Calculated properties

[r²SCAN] CoNi4Zn [No. 123]: ΔHf = -0.1 eV per atom